When LiBa2Si3(20-21) (P6/mmm) is calculated with DFT (PBE), the surface energy σ is 0.6 J/m2.

When LaRu(210) (Pm-3m) is calculated with DFT (PBE), the surface energy σ is 0.4 J/m2.

We ran DFT (r2SCAN) on DyThAsS2(100) (Pnma) and found that its surface energy σ is 0.6 J/m2.

We ran DFT (r2SCAN) on the (101) surface of Pt2AuGa (P2/m) and found that its surface energy σ is 1.2 J/m2.

When Ba3Pb5(110) (Cmcm) is calculated with DFT (PBE), the surface energy σ is 0.4 J/m2.

We ran r2SCAN+rVV10 on LaPt3(221) (Pm-3m) and found that its surface energy σ is 1.4 J/m2.

When BaIr2Si2(001) (I4/mmm) is calculated with DFT (r2SCAN), the surface energy σ is 0.9 J/m2.

We ran DFT (r2SCAN) on OsPtSi(111) (Pnma) and found that its surface energy σ is 2.3 J/m2.

We ran r2SCAN+rVV10 on Th(NH2)N(100) (P21) and found that its surface energy σ is 0.7 J/m2.

We ran DFT (PBE) on La2Tl(11-20) (P63/mmc) and found that its surface energy σ is 0.7 J/m2.

When CsBa2PtAg4(01-18) (R-3m) is calculated with DFT (r2SCAN), the surface energy σ is 0.4 J/m2.

We ran r2SCAN+D4 on tetragonal YOCl(001) and found that its surface energy σ is 0.3 J/m2.

In the lab, SiO2 (phase not stated) shows a mean surface energy of 0.287 J/m² (surface free energy in vacuo). We ran r2SCAN+rVV10 on cristobalite SiO2(111) (P41212) and found that its surface energy σ is 2.1 J/m2.

When the (0001) surface of YZnAsO (R-3m) is calculated with DFT (r2SCAN), the surface energy σ is 0.5 J/m2.

When Li3Pt2(0001) (R-3m) is calculated with DFT (PBE), the surface energy σ is 0.6 J/m2.

We ran DFT (r2SCAN) on Th3Rh(010) (Pnma) and found that its surface energy σ is 1.2 J/m2.